First-principles data

compound  system  functional  remark  infrared intensity (per cell, field normal to the surface) [km/mol]
AlN(10-10) passivated with one NH₂ group on every outermost Al and one H atom on every outermost N  band of the wag of NH2 bonded to Al and Hf (mixed with the twist of NH2 bonded to Al and Hf; one mode per cell) at the reacting site after the step N-H* + HfCl4 → N-HfCl3* + HCl, A_cell = 0.9 nm²  HSE06-D3(BJ)  not checked against measurements; the product may have lower forms  38